First-principles data

When a C atom (bonded to 3 H and N; one of 6 alike) of intact adsorbed ZrCp(NMe2)3 on InGaZnO<sub>4</sub> (amorphous, bare surface) (0.86 nm⁻² coverage) is calculated with PBEsol ΔSCF on r²SCAN+rVV10 geometries (remark: its lab check passed, but had no case like this; one small patch, and a learned potential made the glass; at best metastable, as a reacted form is lower), the C 1s core ionization energy (relative to the vacuum level of the surface with no adsorbate, calibrated using one experimental peak) is 290.93 eV.
When the elementary step CH<sub>3</sub>CH<sub>2</sub>CH* + * → CH<sub>3</sub>CH<sub>2</sub>C* + H* on Ir(211) is calculated with r²SCAN+rVV10//rev-vdW-DF2 (remark: the same calculation in rev-vdW-DF2 missed its lab check), the activation barrier relative to the adsorbed reactant is 0.23 eV.
We ran HSE06-D3(BJ) on r²SCAN+rVV10 geometries on an antiparallel bilayer of MoSe2 in AbA CbC stacking (site order: bottom to top, uppercase = anion) (remark: not checked against measurements; sensitive to the layer spacing, which this method didn't relax) and found that its relative energy with respect to AbA BaB stacking is 30.76 meV per unit cell.
We ran PBEsol ΔSCF on r²SCAN+rVV10 geometries on an In atom (bonded to 3 C, and to N of the surface) of intact adsorbed InMe3 on amorphous Si3N4 with 4.3 NH2 and 4.3 NH per nm² (coverage 0.86 per nm²) (remark: its lab check passed, but had no case like this; one small patch, and a learned potential made the glass; the surface is metastable, as it has a lower form; its calibration, in a metal, may not carry over; at best metastable, as a reacted form is lower) and found that its In 3d5/2 core ionization energy (relative to the vacuum level of the surface with no adsorbate, calibrated using one experimental peak) is 447.85 eV.
When Ni(tmeda)Cl<sub>2</sub> + AlH(CH<sub>3</sub>)<sub>2</sub> → Ni(tmeda)Cl + AlH(CH<sub>3</sub>)<sub>2</sub>Cl with each species adsorbed on Al/Ni-terminated NiAl(110) (tmeda: tetramethylethylenediamine) is calculated with RPBE//rev-vdW-DF2 (remark: only an estimate, as no saddle converged; further bonds break past the saddle), the activation barrier with respect to the separately adsorbed reactants is 0.68 eV.
When an adlayer of Cp on Al-terminated γ-TiAl(110) (in-plane cell area 1.37 nm²) is calculated with optB88-vdW//rev-vdW-DF2 (remark: not checked against measurements), the adlayer formation energy per adsorbate at 0.7/nm², with gaseous CH<sub>4</sub> and H<sub>2</sub> as reference states is 5.24 eV, the adlayer formation energy per adsorbate at 1.5/nm², with gaseous CH<sub>4</sub> and H<sub>2</sub> as reference states is 5.23 eV, the adlayer formation energy per adsorbate at 2.2/nm², with gaseous CH<sub>4</sub> and H<sub>2</sub> as reference states is 5.29 eV, the adlayer formation energy per adsorbate at 2.9/nm², with gaseous CH<sub>4</sub> and H<sub>2</sub> as reference states is 5.32 eV and the adlayer formation energy per adsorbate at 3.7/nm², with gaseous CH<sub>4</sub> and H<sub>2</sub> as reference states is 5.47 eV.
When an isolated system of one neutral lithium atom and one neutral chromium atom (lowest state found, referenced to the free atoms) is calculated with scalar-relativistic Hartree-Fock (remark: not checked against measurements), the interaction energy at a separation of 2.2 Å is 0.477 eV.
When the reaction CH2CH* → CH2* + CH* on Rh(211) is calculated with harmonic transition-state theory on optB88-vdW//rev-vdW-DF2 (remark: the same calculation in rev-vdW-DF2 missed its lab check on barriers), the log10(k<sub>f</sub>/s⁻¹) at 200 °C is 1.7, the log10(k<sub>f</sub>/s⁻¹) at 300 °C is 3.6, the log10(k<sub>f</sub>/s⁻¹) at 400 °C is 5.0 and the lg(k<sub>rev</sub>/s⁻¹) at 300 °C, site-normalised, unit coverages is 1.5.
When the gas-phase electron–TeOF<sub>4</sub> collision process yielding the TeOF<sub>3</sub>⁺ fragment ion, a neutral F atom and 2 free electrons is calculated with ωB97M-V//ωB97X-D3(BJ) (remark: not checked against measurements; unsure, as CCSD(T) disagrees; a ground state's spin is unsure), the thermochemical threshold at 0 K is 14.02 eV.
We ran PBE0-D3(BJ) on gaseous In(NCO)3 and found that its permanent electric dipole moment is 0.01 D, its HOMO eigenvalue is -9.02 eV, its theoretical HOMO–LUMO gap is 6.46 eV, its ZPE correction to the electronic energy is 103.7 kJ/mol, its standard molar entropy at 298 K is 448 J/(mol K) and its harmonic wavenumber of the strongest infrared band is 2323 cm-1.
We ran HSE06 on an interstitial O2 molecule in amorphous Ga-Zn oxide (Ga:Zn = 1:5) (at a site beside a void where it rests at charge 0 as a triplet O2 molecule, with O bonded to Zn at 2.49 Å, and O bonded to no metal) (remark: a learned potential made the glass; not checked against measurements, and a related check on crystals missed; one site in one model) and found that its effective two-electron correlation energy (U_eff) is 0.08 eV.
We ran RPBE on vanadium at a substitutional site in Ta [Im-3m, No. 229] (remark: the same calculation in PBEsol missed its lab check) and found that its elastic dipole P, with P<sub>ij</sub> = P δ<sub>ij</sub> (positive for expansion of the host) is -5.0 eV.